Simulation summary

bare (111)-oriented rhodium surface, C atom (bonded to H, 2 C and Ru, and to Rh of the surface) of intact adsorbed Ru(EtCp)2, surface coverage 1.01 nm⁻² / PBEsol ΔSCF on r2SCAN+rVV10 geometries (remark: not checked against measurements; partly dissociated, with a bond stretched by over 18%) / ΔEB(C 1s) after adding the work function Φ of the adsorbate-free surface, relative to C bound to H, 2 C and Ru in gaseous (EtCp)2Ru (1.43, 1.43 and 2.18 Å from its non-H neighbors) -0.39 eV
NH2-, OH- and NH-terminated amorphous Si2N2O (1.7, 3.4 and 3.4 per nm², respectively), C atom (bonded to 3 H and In; one of 3 alike) of intact adsorbed InMe3, surface coverage 0.85 nm⁻² / PBEsol ΔSCF on r2SCAN+rVV10 geometries (remark: not checked against measurements; one small patch, and a learned potential made the glass; the surface is metastable, as it has a lower form) / shift in carbon 1s binding energy from that of carbon bonded to 3 H and In in trimethylindium vapour -1.23 eV
hydroxylated (-111) face of monoclinic-phase HfO2 bearing 2.3 terminal and 2.3 bridging OH groups per square nanometer, C atom (in C3NiO3; bonded to O and Ni; one of 2 alike) of the adsorbed product of the step Ni(CO)4 → Ni(CO)3* + CO, surface coverage 0.76 nm⁻² / r2SCAN ΔSCF on r2SCAN+rVV10 geometries (remark: not checked against measurements; the product may have lower forms; less sure, as electrons probably drifted into a level that the hole pulls down) / C 1s core-electron binding energy shift (ΔCEBE) relative to the C with bonded neighbours O and Ni in Ni(CO)4 vapour -1.64 eV / final-state (screening) part of the C 1s shift relative to C bonded to O and Ni in gaseous Ni(CO)4 -1.22 eV
bare (111)-oriented iridium surface, C atom (in C8H13Pt; bonded to H, 2 C and Pt; one of 2 alike) of the adsorbed product of the step Pt(MeCp)Me3 → Pt(MeCp)Me2* + Me*, surface coverage 0.98 nm⁻² / PBEsol ΔSCF on r2SCAN+rVV10 geometries (remark: not checked against measurements; the product may have lower forms) / core-level C 1s binding-energy shift (relative to C bonded to H, 2 C and Pt in gaseous Pt(MeCp)Me3, C-C 1.43 Å, C-Pt 2.33 Å, after adding the adsorbate-free surface's work function) -0.32 eV
clean (0001) surface of β-Si3N4, C atom (bonded to 2 H, O and C; C-O 1.45 Å, C-C 1.51 Å; one of 2 alike) of intact adsorbed Si(OEt)4, surface coverage 0.67 nm⁻² / HSE06 ΔSCF on r2SCAN+rVV10 geometries (remark: not checked against measurements; the surface is metastable, as it has a lower form; partly dissociated, with a bond stretched by over 18%) / C 1s BE shift vs. the C bonded to C, O and 2 H in tetraethoxysilane vapour 0.06 eV
4H-SiC (P63mc), complex of beryllium on the silicon site and the fluorine interstitial (Be_Si–F_i), 4H polytype, charge -1, on the Si site with 4 C at 1.89 to 1.90 Å, atom: C with 1 F at 1.46 Å and 3 Si at 1.86 to 1.88 Å, 1.5 Å from the defect / r2SCAN ΔSCF (remark: such values missed their lab check) / C 1s binding energy shift with respect to the corresponding site in the pristine bulk 1.63 eV / C 1s core-level shift with respect to the site-averaged pristine bulk value 1.60 eV / initial-state contribution to the C 1s core-level shift relative to the same site in the perfect crystal 1.39 eV / ΔEB(C 1s) due to final-state effects (vs. the same site in the pristine host) 0.24 eV
hydroxylated monoclinic ZrO2(-111) surface (4.5 bridging OH/nm²), C atom (bonded to N and 3 C; one of 2 alike) of intact adsorbed SiH2(NHtBu)2, surface coverage 0.75 nm⁻² / HSE06 ΔSCF on r2SCAN+rVV10 geometries (remark: not checked against measurements; a bond of the surface opens) / core-level C 1s binding-energy shift (relative to C bonded to N and 3 C in gaseous SiH2(NHtBu)2) -0.78 eV
clean (100) surface of MgO, C atom (bonded to 3 H and N; one of 8 alike) of intact adsorbed Sn(NMe2)4, surface coverage 0.71 nm⁻² / HSE06 ΔSCF on r2SCAN+rVV10 geometries (remark: not checked against measurements) / XPS chemical shift of C 1s relative to carbon bonded to 3 H and N in gaseous tetrakis(dimethylamino)tin -0.78 eV